crystal  space group  theory  lowest Fermi level attainable by p-type doping, referenced to the VBM [eV]  n-type doping limit below the conduction band minimum [eV]  lower of the n-type and p-type doping limits [eV]
Cu3MgCdIn3Si4S16  P-4  the study of doping limits (r2SCAN, against HSE06's band edges)  0.87  1.21  0.87